Simulation summary

| Crystal | Space group | System | Theory | Remark | Result |
|---|---|---|---|---|---|
| trigonal ZrVTa2Ti2C6 | No. 156 | -1% (0001) biaxial strain | DFT (PBEsol) | - | DOS within ~0.4 eV of EF 0.308 states/eV per atom; energy difference ΔE with respect to the unstrained lattice 3.937 meV atom⁻¹; mean in-plane stress σ∥ (positive = tensile) -6.106 GPa |
| monoclinic GaGe11 | No. 8 | - | DFT (PBEsol) | doubtful | DOS within ~0.4 eV of EF 0.383 states/eV per atom |